Calculated properties

Fe2PtPd (space group Pmmm, no. 47) / DFT (PBE) / ΔEf -0.15 eV/atom
galena (lead sulphide) / GW (G0W0 from PBE) / theoretical band-gap energy 0.59 eV; vs measured: band gap 0.41 eV (bulk)
Ag2LiScCl6 (space group Fm-3m, no. 225), at 3 GPa / DFT (PBE) / theoretical lowest direct band-gap energy E_dir 1.722 eV
Ti4Ta3VC8 (space group C2/m, no. 12), ε = +2.4% along [001], all other strain components zero / rVV10 (remark: doubtful: the average over energy may be far from the value at the Fermi level itself, and can even change the other way) / DOS near EF (about ±0.4 eV) 0.362 states/eV per atom
CuAu-ordered Ga0.5Al0.5N / DFT (PBEsol) / total (electronic + ionic) dielectric constant 9.3
Bi3SbTe6, isolated sheet, biaxially strained in plane by -3% / DFT (PBEsol) / mean distance to the closest neighbouring atom 3.013 Å / distance between the outermost atomic planes 7.725 Å / shortest bond length from Bi to its first coordination sphere 2.992 Å / longest Bi–neighbour distance in the first coordination sphere 3.227 Å
copper dichloride (space group P4/mmm, no. 123) / GFN1-xTB (tight binding) / DOS near EF (about ±0.2 eV) 0.483 states/eV per atom / Fermi-surface average of vF 3.661 10⁵ m/s / elastic tensor component C11 158.6 GPa / elastic tensor component C12 54.97 GPa / elastic tensor component C13 2.94 GPa / elastic tensor component C33 22.78 GPa
NiAs-type SnCu (space group P6_3/mmc, no. 194) / r2SCAN+D3(BJ) / DOS near EF (about ±0.2 eV) 0.311 states/eV per atom / Fermi-surface average of vF 11.97 10⁵ m/s
CaCdAsI (space group Pmm2, no. 25), ε_[001] = +1%, uniaxial / DFT (PBEsol) / strain-induced change in total energy 0.096 meV atom⁻¹ / σ_uniaxial (tensile > 0) 0.107 GPa
Hf2Ti5N7 (space group C2/m), C2/m order with 52% unlike pairs / WC / theoretical band-gap energy 0.00 eV
3C-SiC (space group F-43m), -1% biaxial strain in the (111) plane / DFT (PBE) / softest optical mode frequency at q = 0 (negative if unstable) 783.7 cm^-1 / mean clamped-ion dielectric constant 6.933 / long-wavelength refractive index n∞ averaged over polarisation directions 2.633 / optical anisotropy Δn (ne − no) 0.019; vs measured: unstrained SiC (3C, F-43m): electronic permittivity 6.52 (index squared extrapolated to zero photon energy, refractive index extrapolation); unstrained SiC (hexagonal (synthetic moissanite), P63mc): size of the birefringence 0.043 (single crystal, at 589 nm); unstrained SiC (zincblende, F-43m): refractive index 2.6
Ga3PSb2 (space group I4/mmm, no. 139) / DFT (PBE) / mass density 5.976 g/cc / mean distance to the closest neighbouring atom 2.614 Å / lattice parameter a 3.839 Å / c-axis length 18.23 Å / mean distance between the gallium site and the 6 closest atoms 2.872 Å